DFT results

BEEF-vdW predicts that a neutral N interstitial in Ba2Zn4InGe3 (P-4m2) (30-atom cell) has an electronic DOS in a window of about ±0.4 eV centered on the Fermi energy of 0.313 states/eV per atom.

r2SCAN gives the Na_Ru defect in tetragonal Ru₂Al₃ (I4/mmm) (1 in 10) an electronic DOS in a window of about ±0.4 eV centered on the Fermi energy of 0.296 states/eV per atom.

r2SCAN predicts that Cr substituting for Mo in A15 Mo3Al (Pm-3n) (1 in 24) has an electronic DOS in a window of about ±0.4 eV centered on the Fermi energy of 0.440 states/eV per atom.

PBEsol predicts that the In_Ti defect (site 1 of 2) in D024 TiPt₃ (P6₃/mmc) (1 in 8) (remark: doubtful: the average over energy may be far from the value at the Fermi level itself, and can even change the other way) has an electronic DOS in a window of about ±0.4 eV centered on the Fermi energy of 0.505 states/eV per atom.

r2SCAN predicts that the Cd_Sn defect (next to 3 Au and 1 Sb) in orthorhombic Au₂Sn₂Sb (Cmc2₁) (1 in 12) has an electronic DOS in a window of about ±0.4 eV centered on the Fermi energy of 0.362 states/eV per atom.

HSE06 gives trigonal AuInBi (P3m1) an electronic DOS in a window of about ±0.4 eV centered on the Fermi energy of 0.349 states/eV per atom.

MS0 predicts that rhombohedral SrMgNiGa (R3m) has an electronic DOS in a window of about ±0.4 eV centered on the Fermi energy of 0.596 states/eV per atom.

HSE06 predicts that monoclinic NiAuSn₆ (C2/m) has an electronic DOS in a window of about ±0.4 eV centered on the Fermi energy of 0.420 states/eV per atom.